Computed values

Calculations on tetragonal Rb₂TeAt₆ (#87) with PET-MAD-S 1.6 (machine-learned potential) yield a formation energy of -0.97 eV per atom.
Calculations on trigonal TiNbNi₂Zn₂ (#164) with DFT (PBEsol) yield a formation energy of -0.30 eV per atom.
Calculations on orthorhombic VCo₄Ga₃ (#63) with PET-OMat-S (machine-learned potential) yield a formation energy of -0.27 eV per atom.
With DFT (PBEsol), we obtain for tetragonal LaRuCrSi₂ (#119) a formation energy of -0.63 eV per atom.
Calculations on LaAu2Zn2 (I4/mmm) with PBEsol+D3(BJ) (remark: doubtful: it includes the strain energy of another functional's geometry) yield a formation energy of -0.49 eV per atom.
With HSE06 hybrid DFT, we obtain for cubic LiScPdNi (#216) a formation energy of -0.53 eV per atom.
Calculations on rhombohedral ScInSeTe₂ (#166) with DFT-LDA (remark: doubtful: it includes the strain energy of another functional's geometry) yield a formation energy of -0.85 eV per atom.
Calculations on trigonal Ti₃Mo₃CN₂ (#157) with r2SCAN+D3(BJ)-ATM yield a formation energy of -0.85 eV per atom.
Calculations on Cs2Sr2STe2 (C2/m) with DFT (PBEsol) yield a formation energy of -1.40 eV per atom.
With rev-vdW-DF2, we obtain for Ge2S2TeSe (Pmc21) a formation energy of -0.16 eV per atom.
Calculations on monoclinic ScInCS (#10) with OFR2 (remark: doubtful: it includes the strain energy of another functional's geometry) yield a formation energy of -0.61 eV per atom.
Calculations on tetragonal Rh₄Zn₃Sn (#139) with SevenNet-0 (machine-learned potential) yield a formation energy of -0.49 eV per atom.
Calculations on trigonal TiPtSe₂Te₂ (#156) with rev-vdW-DF2 yield a formation energy of -0.62 eV per atom.
With PET-OMAD-S (machine-learned potential), we obtain for rhombohedral PbZn₃Te₄ (#160) a formation energy of -0.31 eV per atom.
Calculations on Sn5Ge4Si7 (Pm) with r2SCAN meta-GGA yield a formation energy of 0.16 eV per atom.
Calculations on trigonal TaZr₂S₂Se₄ (#156) with SevenNet-l3i5 (machine-learned potential) (remark: doubtful: it includes the strain energy of another functional's geometry) yield a formation energy of -1.09 eV per atom.
Calculations on UFe2Si2 (I4/mmm) with DFT (PBEsol) yield a formation energy of -0.55 eV per atom.
With SCAN+rVV10, we obtain for orthorhombic ZrTi₅Ga₂O₂ (#38) (remark: doubtful: it includes the strain energy of another functional's geometry) a formation energy of -1.52 eV per atom.
With r2SCAN+rVV10, we obtain for CsCoO2 (Fd-3m) a formation energy of -1.38 eV per atom.
With r2SCAN meta-GGA, we obtain for triclinic Pb₂CdSnTe₄ (#2) a formation energy of -0.41 eV per atom.
With mBEEF, we obtain for tetragonal Au₅Zn₄Ge (#123) (remark: doubtful: it includes the strain energy of another functional's geometry) a formation energy of -0.17 eV per atom.
Calculations on IrNi3Ge2Si2 (Pm) with r2SCAN+rVV10 (remark: doubtful: it includes the strain energy of another functional's geometry) yield a formation energy of -0.44 eV per atom.
With LAK, we obtain for monoclinic ZnN₄H₈Cl₂ (#12) (remark: doubtful: it includes the strain energy of another functional's geometry) a formation energy of -0.51 eV per atom.
With SCAN+rVV10, we obtain for trigonal TlMgSbBr₆ (#162) (remark: doubtful: it relaxed to a cell whose proportions differ from the given one's by over 8%) a formation energy of -1.18 eV per atom.